First-principles data

Within DFT (r2SCAN), Sc2PdGa9 (P4/mmm) is found to have a Sc 3d PDOS at E_F (states/eV/Sc atom) of 0.44, a Pd 4d PDOS at E_F (states/eV/Pd atom) of 0.17, a Ga 4s PDOS at E_F (states/eV/Ga atom) of 0.084 and a Ga 4p PDOS at E_F (states/eV/Ga atom) of 0.17.
tetragonal Ba2MgPd3Sn4 (P-4m2) was studied in DFT (r2SCAN), where its Ba 5d PDOS at E_F (states/eV/Ba atom) equals 0.52, its Pd 4d PDOS at E_F (states/eV/Pd atom) equals 0.27, its Sn 5s PDOS at E_F (states/eV/Sn atom) equals 0.051 and its Sn 5p PDOS at E_F (states/eV/Sn atom) equals 0.64.